DFT results

VNi$_6$Ge$_6$ (10$\bar{1}$1) (P6/mmm, no. 191), film thickness 7.5 Å | PBEsol | surface formation energy: 1.51 J/m^2
BaSrGeSe4 (P21/m), In substituting for Ge, 1 in 4 | MACE-MPA-0 (machine-learned potential) | substitution energy: 0.00 eV
MnCoGe (P-62m), (10-10) surface, 10.5 Å film | HSE06 | density of states N(E) averaged over approximately E$_F$ ± 0.2 eV: 0.217 states/eV per atom | degree of spin polarisation around E$_F$: 49.66 % | largest local magnetic moment (spin contribution): 4.018 μ_B
D022 VPt$_3$ | AM05 | density of states N(E) averaged over approximately E$_F$ ± 0.4 eV: 0.987 states/eV per atom | degree of spin polarisation around E$_F$: 16.25 % | largest local magnetic moment (spin contribution): 0.493 μ_B; vs experimental value: VPt3 (phase not stated): ordered moment 1 μB (for V, 1.7 K, atomically ordered)